We ran r2SCAN0 on triclinic Ga5NPAs3 [P1, No. 1] (P1 order with 45% unlike pairs) (remark: doubtful: it includes the strain energy of another functional's geometry) and found that its E_rel (reference: Cm ordering, 42% unlike pairs) is 2.137 meV/atom. When trigonal ordered Si0.75Ge0.25C [P3m1, No. 156] is calculated with r2SCAN+SOC (remark: doubtful: it includes the strain energy of another functional's geometry), the E_rel (reference: Cm ordering, 42% unlike pairs) is 4.688 meV/atom.